DFT results

We ran r2SCAN+rVV10 on the band of the free O-H stretch of hydrogen-bonded OH2 bonded to Mg (one mode per cell) at the reacting site before the step Mg-O-H* + Hf(NMe2)4 → Mg-O-Hf(NMe2)3* + HNMe2 (earlier: MgCp2 binds at O-H and loses Cp as CpH, then H2O replaces the grafted group's Cp with OH, releasing CpH) on α-cristobalite SiO2(101) with 4.9 single silanols per nm² (1.6 nm² cell) (remark: such values missed their lab check in r2SCAN+rVV10; other bonds also changed, which the equation doesn't show; rough for a hydrogen-bonded group) and found that its anharmonic wavenumber (Morse estimate) is 3648 cm-1.
We ran r2SCAN+rVV10 on the band of the antisymmetric N-H stretch of weakly hydrogen-bonded NH2 bonded to Si (one mode per cell) at the reacting site after the step N-H* + Hf(NEtMe)4 → N-Hf(NEtMe)3* + HNEtMe on β-Si₃N₄(0001) with 6.0 NH₂/nm² and 6.0 NH/nm² (A_cell = 1.5 nm²) (remark: such values missed their lab check in r2SCAN+rVV10; the product may have lower forms; rough for a hydrogen-bonded group) and found that its anharmonic wavenumber (Morse estimate) is 3436 cm-1.
When the band of the O-H stretch of weakly hydrogen-bonded OH bonded to two Al (2 modes per cell) at the reacting site before the step O-H* + O-HfCl3* → (O)2HfCl2* + HCl (earlier: HfCl4 binds at O-H and loses Cl as HCl) on (0001)-oriented α-Al₂O₃ with a hydroxylated surface (15.3 bridging OH sites/nm²) (A_cell = 1.4 nm²) is calculated with r2SCAN+rVV10 (remark: such values missed their lab check in r2SCAN+rVV10; rough for a hydrogen-bonded group), the anharmonic wavenumber (Morse estimate) is 3529 cm-1.